First-principles data

MgK$_{2}$ZnH$_{6}$ [Fm$\bar{3}$m]; DFT (LDA); maximum phonon frequency at Γ (simulation cell): 1400 cm⁻¹
D022 titanium trialuminide; MACE-MPA-0 (machine-learned potential); maximum phonon frequency at Γ (simulation cell): 336.3 cm⁻¹
FrCsKLaI6 [F-43m]; PBE0; maximum phonon frequency at Γ (simulation cell): 140.6 cm⁻¹
Al$_{6}$SbAs$_{5}$ [Cm]; MACE-MPA-0 (machine-learned potential); maximum phonon frequency at Γ (simulation cell): 341.7 cm⁻¹